Calculated properties

[r2SCAN + transition-state theory] a-Ga-Zn-O (Ga:Zn = 5:1) containing an H_i defect, 174-atom sample no. 4 (remark: a learned potential made the glass; the activation energy is too high, to judge by measurements): activation energy of the defect's diffusivity (charge +1, 100 to 400 °C) = 1.54 eV, log10 of the diffusivity's Arrhenius prefactor in cm²/s (charge +1, 100 to 400 °C) = -0.7
[DFT (r2SCAN)] InGaZnO4 (P2/m), Au on Ga's site, with its cations ordered, net spin 1 μB at charge +1 and 0 μB at charge 0 (remark: this method missed its lab check): transition level above valence band (+1/0) = 0.02 eV, transition level below conduction band (+1/0) = 1.77 eV
[r2SCAN + spin-orbit coupling + Boltzmann transport with a constant mean free path] Cr3Si-type Nb3Os, r2SCAN structure (remark: the same calculation in r2SCAN missed its lab check): ordinary weak-field Hall coefficient at 295 K (negative if electron-like) = 0.604 ×10⁻¹⁰ m³/C
[r2SCAN+rVV10 + transition-state theory with a kT/h prefactor] two-Si-backed N dangling-bond trap near the Si3N4-on-Si(001) interface, 3.1 Å into the amorphous Si3N4 from interface 1, total charge 0, reaction: N• + H2 → N-H + H (remark: one path at one site in one model; the products have a lower arrangement; not checked against measurements): log10 of the zero-point-corrected reverse rate per second (at 125 °C) = 7.4, log10 of the zero-point-corrected reverse rate per second (at 400 °C) = 9.9
[ωB97M-V//r2SCAN+rVV10] bare (10-10) surface of wurtzite ZnO, reaction Zn* + 2 HCl(g) + 2 NMe3(g) → Zn vacancy holding 2 H + ZnCl2(NMe3)2(g) at a top Zn atom (originally bonded to 3 O), 1.34 nm² cell (remark: not checked against measurements): overall reaction energy per atom removed = -3.41 eV
[ωB97M-V//PBE0-D3(BJ)] gas-phase reaction Cr(iPr-amd)3 + H2O → Cr(OH)(iPr-amd)2 + HiPr-amd, iPr-amd: N,N'-diisopropylacetamidinato (remark: not checked against measurements): reaction enthalpy at 298 K = 76.5 kJ/mol, Gibbs energy of reaction at 298 K and 1 bar = 46 kJ/mol, Gibbs energy of reaction at 500 K and 1 bar = 28 kJ/mol, Gibbs energy of reaction at 700 K and 1 bar = 11 kJ/mol
[B2GP-PLYP-D3(BJ)//ωB97X-D3(BJ)] reaction SiH(NH2)(g) + e⁻ → SiH⁺(g) + NH2⁻(g) + e⁻ (remark: not checked against measurements): thermochemical threshold energy at 0 K = 11.68 eV
[r2SCAN+rVV10] wurtzite AlN co-doped with Mg (4.17% of cation sites) and Hf (4.17% of cation sites), stress-free, one quasi-random Al44Mg2Hf2N48 cell, lowest unconstrained path found for polarization reversal in 48 formula units (remark: not checked against measurements): switching barrier = 87.1 meV per formula unit
[rev-vdW-DF2] the reaction MoF6* → MoF5* + F* on Mo(110) precovered with 10.7 NH per nm², 1.12 nm² cell (remark: this method missed its lab check on clean surfaces' barriers; DFT didn't follow the whole path): activation barrier from the adsorbed reactant = 0.73 eV
[rev-vdW-DF2] cyclo[C(CH2CH3)(SiI2)CHCHCHCH] adsorbed on Ni/Si-terminated NiSi(010) (axes b < a < c) (remark: this method missed its lab check; some starts fell apart, so it may be short-lived): formation energy (against CH4(g), SiH4(g), HI(g) and H2(g)) = 2.40 eV
[PBE0-D3(BJ)//ωB97X-D3(BJ)] gas-phase ion-pair formation e⁻ + MnCp(OH) → Mn(OH)⁺ + Cp⁻ + e⁻ (remark: not checked against measurements): thermochemical threshold energy at 0 K = 8.93 eV
[BEEF-vdW on rescaled rev-vdW-DF2 geometries] one W atom filling a single Sc vacancy in the top atomic layer of the Sc-terminated (010) facet of ScSi, axes c < a < b (remark: the same calculation in rev-vdW-DF2 missed its lab check on pure metals; reference state: run without spin, though it may be magnetic): segregation energy (from the like site 4.8 Å deep, negative if this site is favored) = 0.55 eV